Simulation summary

Q: What does MACE-MPA-0+D3(BJ) (machine-learned potential) give for a neutral oxygen-site vacancy (next to 2 Nb) in NbLa3O7 (Cmcm, #63) (44-atom cell, from the pure elements)?
A: The formation energy is 5.73 eV.

Q: What does r²SCAN+D4 give for a neutral copper interstitial defect in Al2GaPAs2 (Cm, #8) (36-atom cell, from the pure elements) (remark: doubtful: it includes the strain energy of another functional's geometry)?
A: The formation energy is 2.22 eV.